{"compound": "Y4ScAu5", "space_group": "P4/mmm", "method": "r²SCAN+SOC", "density of states within about 0.2 eV of the Fermi level [states/eV per atom]": 0.530}